Simulation summary

Ge(100)-(2×1) with the dangling bond of each dimer atom saturated by H, band of the N-C stretch of CH3 bonded to N (mixed with the N-C stretch of CH2 bonded to C and N; C-C stretch of CH3 bonded to C; the higher in wavenumber of 2 such; 2 modes per cell) at the reacting site after the step Ge-H* + Hf(NEtMe)4 → Ge-Hf(NEtMe)3* + HNEtMe, 1.3 nm² supercell; r2SCAN+rVV10 (remark: the product may have lower forms); mean length of the stretching bonds: 1.452 Å; Cartesian force constant between the bond's two atoms (along the bond): 19.1 eV/Å²; share of the named motion in the band: 34 %
the reaction Al(C2H5)2* → Al(C2H5)* + C2H5* on Al-terminated Ni2Al3(10-11); rev-vdW-DF2 (remark: this method missed its lab check; the saddle has no imaginary mode on a rigid slab); activation barrier from the adsorbed reactant: 0.02 eV